DFT results

Compound	Case	Functional	Remark	Mean H-Al ICOHP (added H bonded to 2 Al) [eV]	Mean H-Al bond order ICOBI (added H bonded to 2 Al)
H/Al(100) with 18.9 H atoms nm⁻² adsorbed on the originally clean surface	1.27 nm² cell	r2SCAN+rVV10	from a provisional projection	-3.18	0.39